{"formula": "trigonal InAl2Bi3", "sg": "P3m1", "xc": "GGA-PBEsol", "density [g/cm^3]": 6.492, "mean NN distance [Å]": 2.772, "lattice parameter a [Å]": 4.579, "lattice parameter c [Å]": 11.21, "avg. NN distance at the Bi site (4 neighbors) [Å]": 2.805}
{"formula": "monoclinic ThHf2O6", "sg": "C2/m", "xc": "GGA-PBEsol", "Θ_D (elastic) [K]": 361.8}